V3CrRu4 [Im-3m] by GGA-PBEsol (remark: doubtful: the cell and its end members may not have kept one structure) -> E_mix (ref. VRu and CrRu, both Pm3̄m) -24.29 meV per atom
ScYCs₂S₄ [P3̄m1] by GW (G0W0@r²SCAN) -> calculated energy band gap 3.59 eV
GaCl₂Br [C2/m] by LDA -> lowest optical phonon frequency at Γ (imaginary shown as negative) 31.40 cm-1
Hg₂SnRb₂Te₄ [C2/m] by r²SCAN+SOC -> formation energy from the elements -0.61 eV/atom
Fe₂CaS₄ [I4/m] by HSE -> cell volume per atom 23.7 Å^3/atom
AuKRbP [P2₁/m] by GGA-PBEsol (remark: doubtful) -> average ε∞ 6.965, direction-averaged n(0) 2.639
Sn₂WZrSe₈ [C2/m] by AM05 -> DOS within ~0.4 eV of EF 0.490 states/eV per atom
ordered NaAlS₁.₅Se₀.₅ [C2] by r²SCAN -> electron effective mass 0.29 m_0
HfCaN₂ [I4₁/amd] by HSE -> electron effective mass 0.21 m_0
Bi₂SrO₄ [C2/m], -1.5% biaxial strain in the (100) plane by HSE06+D3(BJ) -> cell volume per atom 16.8 Å^3/atom
In₂RhIr [Pmmm] by r²SCAN+SOC -> DOS within ~0.2 eV of EF 0.306 states/eV per atom, Fermi-surface average of vF 6.358 10⁵ m/s
Au₄O₃ [I4₁/amd] by r²SCAN -> formation energy from the elements 0.06 eV/atom
AlGaPbSe₄ [P4/nbm] by RS-DDH -> calculated energy band gap 1.89 eV
In₄P₂NSb [P3m1] by optB88-vdW -> cell volume per atom 25.7 Å^3/atom
MgSr₂BaSi₂O₈ [P3̄m1] by CAM-B3LYP -> calculated Eg^dir 10.09 eV
MoN₂ [P6̄m2], -2% biaxial strain in the (0001) plane by B1WC -> cell volume per atom 8.9 Å^3/atom
Ca₅SrS₆ [C2/m] by PET-OMat-S (machine-learned potential) -> compression modulus 54 GPa
Sc2HfAg [P4/mmm] by r²SCAN -> cell volume per atom 21.6 Å^3/atom
BiInRb₂I₆ [R3], at 4 GPa by LDA -> calculated energy band gap 1.24 eV
V2Ru3Zn [P4/mmm] by GGA-PBEsol -> lowest optical phonon frequency at Γ (imaginary shown as negative) 118.5 cm-1
GaInBSb₃ [Imm2] by PET-MAD-S 1.6 (machine-learned potential) -> lowest optical phonon frequency at Γ (imaginary shown as negative) 47.03 cm-1
B4 MgSe, +3.6% biaxial strain in the (11-20) plane, other dimensions held by HSE -> calculated energy band gap 3.28 eV [observed: unstrained MgSe (zinc blende, F-43m): band gap = 4.05 eV (300 K)]
LiIn₄I₅ [R3̄m] by r²SCAN+SOC -> calculated Eg^dir 1.635 eV
ordered ScIn₀.₅Ga₀.₅O₃ [P3̄m1], -3% uniaxial strain along [0001] by LDA -> calculated energy band gap 2.04 eV
MoP₂ [C2/m], at 3 GPa by GGA-PBEsol -> lowest optical phonon frequency at Γ (imaginary shown as negative) 187.8 cm-1
B₄P₂AsSb [P3m1] by WC (remark: without LO-TO splitting) -> highest optical phonon frequency at Γ 782 cm-1
AlGaBN₃ [Imm2] by PBEsol+D3(BJ)-ATM (remark: without LO-TO splitting) -> highest optical phonon frequency at Γ 966 cm-1
ordered Al₁.₅Ga₀.₅CO [Fmm2], +0.8% uniaxial strain along [010] by r²SCAN -> lowest optical phonon frequency at Γ (imaginary shown as negative) 161.8 cm-1, average ε∞ 5.242, direction-averaged n(0) 2.289
SnPb₂MgS₄ [C2/m] by GGA-PBEsol (remark: doubtful) -> average ε∞ 14.74, isotropic average of the lattice thermal conductivity tensor at room temperature 1.477 W/mK, isotopically pure lattice thermal conductivity κ_pure at room temperature, averaged over x, y and z 1.480 W/mK, direction-averaged n(0) 3.840
InCuSiS₄ [I4̄] by r²SCAN+D4 -> cell volume per atom 21.4 Å^3/atom
InZr₃ [Pm3̄n] by TPSS -> DOS within ~0.2 eV of EF 1.153 states/eV per atom
ordered YAgTe₀.₅S₀.₅Se [Cm] by GGA-PBEsol -> compression modulus 58 GPa